DFT results

crystal & space group & functional & result \\
\hline
hexagonal Y₃Ir₉Sn₃Si₂ & P-62m & r²SCAN & mean imaginary part of the interband dielectric function from 800 to 2500 nm 38 \\
orthorhombic NbAl₂ & Cmmm & r²SCAN & ε2 at 0.5 eV excluding the intraband (Drude) term 18; ε2 at 0.75 eV excluding the intraband (Drude) term 22; ε2 at 1 eV excluding the intraband (Drude) term 28; ε2 at 1.25 eV excluding the intraband (Drude) term 36; ε2 at 1.5 eV excluding the intraband (Drude) term 27; ε2 at 2 eV excluding the intraband (Drude) term 16 \\